DFT results

At the r2SCAN+rVV10 level, the band of the bend of OH bonded to Hf (2 modes per cell) at the reacting site after the step Hf-O-H* + SiH3(NiPr2) → Hf-O-SiH3* + HNiPr2 (earlier: HfCl4 binds at O-H and loses Cl as HCl, then H2O replaces the grafted group's Cl with OH, releasing HCl (three times)) on OH-terminated α-cristobalite SiO$_2$(101) with 4.9 single Si-OH groups per nm² (1.6 nm² surface cell) (remark: the product may have lower forms; less sure, as it couples to atoms that were held) shows a contribution of the assigned motion to the band of 63 %.